Calculated properties

WC run on MnFeAlAs (P2_1), +2% uniaxial strain along [100], other dimensions held finished: net moment = 0.80 μB/atom
PBE run on TiNbFe4 (F-43m), on the lattice of ZrNbFe4 (remark: doubtful) finished: net moment = 0.97 μB/atom
SCAN run on Sr2ZrRuO6 (P4/mmm) (remark: doubtful) finished: net moment = 0.00 μB/atom
PBE run on hexagonal Laves phase Mn2Co3Ge (P63/mmc) finished: net moment = 1.89 μB/atom
r2SCAN+rVV10 run on Na2Cu2WO6 (C2/m) finished: net moment = 0.00 μB/atom
PBEsol run on MnP-type FeP (Pnma), +3.38% shear strain between [010] and [001] finished: net moment = 0.00 μB/atom
r2SCAN run on CsVTeO6 (Imma) finished: net moment = 0.00 μB/atom
PBE+U run on GdRuSn (Pnma) finished: net moment = 2.41 μB/atom
PBE run on Fe2OF3 (Cmcm), +1% biaxial strain in the (001) plane (remark: not the ground state) finished: net moment = 1.50 μB/atom
RPBE run on AlRhCo2 (R-3m) finished: net moment = 0.68 μB/atom
AM05 run on ZrMo3Fe3Sn6 (Cmm2), on the lattice of ZrMo3Fe3Ge6 finished: net moment = 0.50 μB/atom
r2SCAN run on L12-ordered Fe3Pt, at 3 GPa finished: net moment = 2.32 μB/atom; vs experiment: Fe3Pt (Cu3Au (L1_2) type, ordered, Pm-3m) at ambient pressure: saturation moment per atom = 2.2 μB (extrapolated to 0 K, magnetization)
r2SCAN+rVV10 run on VSnSe4 (P-3m1) finished: net moment = 0.18 μB/atom
LDA run on H2PbNi2As2O10 (C2/m), on the lattice of H2PbRu2As2O10 finished: net moment = 0.11 μB/atom
PBEsol run on ordered MnSe0.5Te0.5 (C222), +1% uniaxial strain along [001] finished: net moment = 0.00 μB/atom
LDA run on ZnNiO2 (R-3m), on the lattice of CdNiO2 finished: net moment = 0.50 μB/atom
r2SCAN run on SrFeNbO5 (C2/c) finished: net moment = 0.00 μB/atom
PBE run on ordered Cd0.5Hg0.5Ni2O4 (F-43m) finished: net moment = 0.28 μB/atom
PBE+U run on BaSr2Mn6O12 (P3) finished: net moment = 1.14 μB/atom
r2SCAN run on LaCuCoGe2 (I-4m2) finished: net moment = 0.34 μB/atom
PBEsol run on MnTe (Fm-3m), +0.5% biaxial strain in the (111) plane (remark: not the ground state) finished: net moment = 2.12 μB/atom
PBEsol run on ZrTi2CrC4 (C2/m), +1% biaxial strain in the (001) plane, other dimensions held finished: net moment = 0.16 μB/atom
PBE run on A15 V3Ga (remark: doubtful) finished: net moment = 0.10 μB/atom
PBE run on γ′-Ni3Al (Pm-3m), +1.6% uniaxial strain along [001] finished: net moment = 0.17 μB/atom; vs experiment: unstrained Ni3Al (L12, Pm-3m): saturation moment per atom = 0.0575 μB
SCAN run on CrCoAs2 (Pmc21) finished: net moment = 0.52 μB/atom
PBE+U run on Zn2Fe2Nb2O9 (Cc) finished: net moment = 0.53 μB/atom
PBEsol run on MnSe (P63/mmc), +0.5% uniaxial strain along [0001] finished: net moment = 0.00 μB/atom
PBE run on Sr3Ru2SnO9 (P4/mmm) finished: net moment = 0.27 μB/atom
PBE run on La2CuSnO6 (R-3) finished: net moment = 0.10 μB/atom
MS2 run on La2FeVS6 (Fm-3m) finished: net moment = 0.10 μB/atom
HSE06 run on InCr2FeO4Cl4, free-standing 2D crystal (remark: not the ground state) finished: net moment = 0.92 μB/atom
RPBE run on Pb2CoN2 (I4/mmm) (remark: not the ground state) finished: net moment = 0.45 μB/atom